| Formula | Symmetry | Case | Functional | Remark | Result |
|---|---|---|---|---|---|
| Zn2SSe | P3m1 | at 2 GPa | PBE | - | lowest optical phonon at the zone centre (negative if imaginary) 44.64 cm⁻¹ |
| HfSSe | - | sheet, +1.6% biaxial strain in its plane | MACE-MPA-0 (machine-learned potential) | - | lowest optical phonon at the zone centre (negative if imaginary) 110.8 cm⁻¹ |
| Li2MgTl | Fm-3m | - | PBE | - | lowest optical phonon at the zone centre (negative if imaginary) 126.8 cm⁻¹ |
| GaBAs2 | R3m | +1% biaxial strain in the (10-10) plane | PBEsol | - | lowest optical phonon at the zone centre (negative if imaginary) 79.71 cm⁻¹ |
| AgCuInPd | F-43m | - | PBEsol | - | lowest optical phonon at the zone centre (negative if imaginary) 119.8 cm⁻¹ |
| FV2 | Fmmm | - | PBEsol | - | lowest optical phonon at the zone centre (negative if imaginary) 160.5 cm⁻¹ |
| AgCoZn2 | P4/mmm | -0.5% (001) biaxial strain | PET-MAD-S 1.6 (machine-learned potential) | - | lowest optical phonon at the zone centre (negative if imaginary) 90.18 cm⁻¹ |
| β-tin Si | I41/amd | +2.4% uniaxial strain along [110] | GFN1-xTB (tight binding) | - | lowest optical phonon at the zone centre (negative if imaginary) 124.1 cm⁻¹ |
| ordered K0.4Na0.6Cl | I4/mmm | - | r2SCAN | - | lowest optical phonon at the zone centre (negative if imaginary) 42.69 cm⁻¹; mean electronic relative permittivity 2.333; long-wavelength refractive index (mean over directions) 1.528; birefringence (extraordinary less ordinary index) -0.007 |
| ordered Ge0.75Si0.25O2 | Cmmm | +0.5% (100) biaxial strain | PBE | - | lowest optical phonon at the zone centre (negative if imaginary) 171.4 cm⁻¹; mean electronic relative permittivity 4.277; long-wavelength refractive index (mean over directions) 2.068 |
| BaCdC2O6 | R-3m | - | PBEsol+D3(BJ) | - | lowest optical phonon at the zone centre (negative if imaginary) -92.87 cm⁻¹ |
| Lu4TiO4Se4 | C2/m | - | MACE-MPA-0 (machine-learned potential) | - | lowest optical phonon at the zone centre (negative if imaginary) 59.17 cm⁻¹ |
| Al2NiRu | P4/mmm | - | PBEsol | - | lowest optical phonon at the zone centre (negative if imaginary) 166.7 cm⁻¹ |
| Zn2NCl | P3m1 | +1% biaxial strain in the (0001) plane | PBE+D3(BJ) | - | lowest optical phonon at the zone centre (negative if imaginary) 71.36 cm⁻¹ |
| CsCaH3 | Pm-3m | - | LDA | - | lowest optical phonon at the zone centre (negative if imaginary) 117.4 cm⁻¹; mean electronic relative permittivity 3.839; long-wavelength refractive index (mean over directions) 1.959; birefringence (extraordinary less ordinary index) 0.000 |
| ordered Sc0.25In0.25Al0.5N | P3m1 | - | PET-OMAD-S (machine-learned potential) | - | lowest optical phonon at the zone centre (negative if imaginary) 44.92 cm⁻¹ |
| ordered AlAs0.5Sb0.5 | P4/mmm | under 1 GPa | LDA | - | lowest optical phonon at the zone centre (negative if imaginary) -45.63 cm⁻¹ |
| wurtzite ZnTe | P63mc | - | r2SCAN | doubtful | lowest optical phonon at the zone centre (negative if imaginary) 42.51 cm⁻¹ |
| tetragonal OSn | - | - | r2SCAN+rVV10 | - | lowest optical phonon at the zone centre (negative if imaginary) 117.3 cm⁻¹ |
| ordered Hg0.5Zn0.5Se0.5Te0.5 | R3m | +1.2% (0001) biaxial strain | PBE | - | lowest optical phonon at the zone centre (negative if imaginary) 29.57 cm⁻¹ |
| GeSb2Se2Te2 | Imm2 | - | PET-OMat-S (machine-learned potential) | - | lowest optical phonon at the zone centre (negative if imaginary) -76.55 cm⁻¹ |
| ordered Ge0.25Si0.75C | P3m1 | -1.5% biaxial strain in (0001), no Poisson relaxation | PBEsol | - | lowest optical phonon at the zone centre (negative if imaginary) 145.8 cm⁻¹; mean electronic relative permittivity 7.291 |
| Al2NP | R3m | - | MACE-MPA-0+D3(BJ) (machine-learned potential) | - | lowest optical phonon at the zone centre (negative if imaginary) 73.84 cm⁻¹ |
| Nb2S6Sn | P-3m1 | in the SnPt2S6 lattice | PBE+D3(BJ) | - | lowest optical phonon at the zone centre (negative if imaginary) 50.89 cm⁻¹ |
| CoNiRu | P3m1 | - | MACE-MPA-0 (machine-learned potential) | - | lowest optical phonon at the zone centre (negative if imaginary) 105.2 cm⁻¹ |
| fluorite-type CoSi2 | Fm-3m | -1.5% uniaxial strain along [110] | MACE-MPA-0 (machine-learned potential) | - | lowest optical phonon at the zone centre (negative if imaginary) 306.6 cm⁻¹ |
| 1T-HfSe2 | P-3m1 | -0.5% biaxial strain in the (0001) plane | PBE+D3(BJ) | - | lowest optical phonon at the zone centre (negative if imaginary) 98.92 cm⁻¹ |
| KTlI2 | P-3m1 | - | PBEsol | - | lowest optical phonon at the zone centre (negative if imaginary) 41.40 cm⁻¹ |
| layered LiCoO2 | R-3m | - | MACE-MPA-0+D3(BJ) (machine-learned potential) | - | lowest optical phonon at the zone centre (negative if imaginary) 199.8 cm⁻¹ |
| ThAl | Cmcm | +3.6% uniaxial strain along [100], other dimensions held | PBEsol | - | lowest optical phonon at the zone centre (negative if imaginary) 75.11 cm⁻¹ |
| W3MoO12 | Pmm2 | -1.6% biaxial strain in the (001) plane | PET-MAD-S 1.6 (machine-learned potential) | - | lowest optical phonon at the zone centre (negative if imaginary) -122.1 cm⁻¹ |
| AcCl3 | P63/m | in the AcBr3 lattice | r2SCAN+D4 | - | lowest optical phonon at the zone centre (negative if imaginary) 53.50 cm⁻¹; mean electronic relative permittivity 2.964; long-wavelength refractive index (mean over directions) 1.722; birefringence (extraordinary less ordinary index) 0.078 |